Computed values

[RPBE//r2SCAN+rVV10] SrF2 surface with (111) orientation, reaction Sr(dmae)2* → Sr vacancy + Sr(dmae)2(g) (dmae = 2-dimethylaminoethoxide) at a top Sr atom (originally bonded to 7 F), surface area of 1.29 nm² per cell (remark: not checked against measurements; crowded by its periodic images): energy required for desorption of the etch product = 4.00 eV
[rev-vdW-DF2//r2SCAN+rVV10] LiF surface with (100) orientation, reaction Li(acnac)* → Li vacancy + Li(acnac)(g) (acnac = 4-iminopent-2-en-2-olate) at a top Li atom (originally bonded to 5 F), surface area of 1.18 nm² per cell (remark: not checked against measurements): energy required for desorption of the etch product = 2.11 eV
[rev-vdW-DF2//r2SCAN+rVV10] YF3 surface with (010) orientation, reaction Y(CO)* + 3 F* → Y vacancy + YF3(CO)(g) at a top Y atom (originally bonded to 8 F), surface area of 1.66 nm² per cell (remark: not checked against measurements): energy required for desorption of the etch product = 5.46 eV
[r2SCAN+rVV10] fluorinated rutile SnO2(110), with 9.3 F per nm², reaction Sn(acnac)3* + F* → Sn vacancy + SnF(acnac)3(g) (acnac = 4-iminopent-2-en-2-olate) at a top Sn atom (originally bonded to 5 O and 1 F), 1.29 nm² cell (remark: not checked against measurements; a state may be metastable; crowded by its periodic images; sensitive to the slab's thickness): energy required for desorption of the etch product = 4.10 eV
[HSE06-D3(BJ)//r2SCAN+rVV10] fluorinated monoclinic HfO2(-111), with 18.3 F per nm², reaction Hf(SCH3)4* → Hf vacancy + Hf(SCH3)4(g) at a top Hf atom (originally bonded to 6 F; already out on the surface, 6.3 Å from its lattice site), in a rebuilt form of the surface, 1.31 nm² cell (remark: not checked against measurements; includes a rearrangement of the surface; the surface has many rebuilt forms, and lower ones may exist; the surface is metastable, as it has a lower form): energy required for desorption of the etch product = 3.95 eV
[HSE06-D3(BJ)//r2SCAN+rVV10] CoCl2 (10-14) with one CoCl2 unit added, reaction Co(THF)2* + 2 Cl* → CoCl2(THF)2(g) at the added Co atom (originally bonded to 4 Cl), surface area of 1.49 nm² per cell (remark: not checked against measurements): energy required for desorption of the etch product = 1.58 eV
[rev-vdW-DF2//r2SCAN+rVV10] LaCl3 surface with (10-10) orientation, reaction La(dmae)2* + Cl* → La vacancy + LaCl(dmae)2(g) (dmae = 2-dimethylaminoethoxide) at a top La atom (originally bonded to 8 Cl), surface area of 1.96 nm² per cell (remark: not checked against measurements): energy required for desorption of the etch product = 4.60 eV
[RPBE//r2SCAN+rVV10] amorphous ZrF4, reaction ZrBr4* → Zr vacancy + ZrBr4(g) at a top Zr atom (originally bonded to 6 F), 1.39 nm² cell (remark: not checked against measurements; a state may be metastable; one site of one small amorphous model): energy required for desorption of the etch product = -1.49 eV